First-principles data

r²SCAN gives rhombohedral LaGdO2 (R-3m, No. 166) a principal EFG component Vzz at the La site of -8.24 ×10²¹ V/m², an EFG asymmetry (La) of 0.00, a modulus of the lanthanum nuclear quadrupole coupling e²Qq/h of 41.0 MHz, a highest nuclear quadrupole resonance frequency of lanthanum of 8.80 MHz, a principal EFG component Vzz at the Gd site of 8.84 ×10²¹ V/m² and an EFG asymmetry (Gd) of 0.02.
r²SCAN gives SrCa2Au2 (Cmc21) a principal EFG component Vzz at the Sr site of 4.70 ×10²¹ V/m², an EFG asymmetry (Sr) of 0.62, a modulus of the strontium nuclear quadrupole coupling e²Qq/h of 34.7 MHz and a highest nuclear quadrupole resonance frequency of strontium of 5.59 MHz.
r²SCAN gives trigonal AgGeIO6 (P-31c, No. 163) a principal EFG component Vzz at the I site of 3.70 ×10²¹ V/m², an EFG asymmetry (I) of 0.00, a modulus of the iodine nuclear quadrupole coupling e²Qq/h of 61.5 MHz, a highest nuclear quadrupole resonance frequency of iodine of 18.5 MHz, a principal EFG component Vzz at the O site of 13.4 ×10²¹ V/m² and an EFG asymmetry (O) of 0.78.
r²SCAN gives LaSc2S3 (P-3m1) a principal EFG component Vzz at the La site of -7.87 ×10²¹ V/m², an EFG asymmetry (La) of 0.00, a modulus of the lanthanum nuclear quadrupole coupling e²Qq/h of 39.2 MHz, a highest nuclear quadrupole resonance frequency of lanthanum of 8.40 MHz, a principal EFG component Vzz at the Sc site of 0.05 ×10²¹ V/m² and an EFG asymmetry (Sc) of 0.00.
r²SCAN gives orthorhombic FrNb3O8 (Cmcm, No. 63) a principal EFG component Vzz at the Fr site of -9.73 ×10²¹ V/m² and an EFG asymmetry (Fr) of 0.50.
r²SCAN gives tetragonal Sr2Pd4Ga3Sn (P-4m2, No. 115) a principal EFG component Vzz at the Sr site of 1.28 ×10²¹ V/m², an EFG asymmetry (Sr) of 0.18, a modulus of the strontium nuclear quadrupole coupling e²Qq/h of 9.44 MHz, a highest nuclear quadrupole resonance frequency of strontium of 1.57 MHz, a principal EFG component Vzz at the Sn site of -11.0 ×10²¹ V/m² and an EFG asymmetry (Sn) of 0.00.
r²SCAN gives Mg3ZrCu8 (P3m1) a principal EFG component Vzz at the Zr site of -2.39 ×10²¹ V/m², an EFG asymmetry (Zr) of 0.00, a modulus of the zirconium nuclear quadrupole coupling e²Qq/h of 10.2 MHz and a highest nuclear quadrupole resonance frequency of zirconium of 3.05 MHz.
r²SCAN gives MnCu4 (I4/m) a principal EFG component Vzz at the Mn site of -0.58 ×10²¹ V/m², an EFG asymmetry (Mn) of 0.00, a modulus of the manganese nuclear quadrupole coupling e²Qq/h of 4.63 MHz, a highest nuclear quadrupole resonance frequency of manganese of 1.39 MHz, a principal EFG component Vzz at the Cu site of -0.73 ×10²¹ V/m² and an EFG asymmetry (Cu) of 0.44.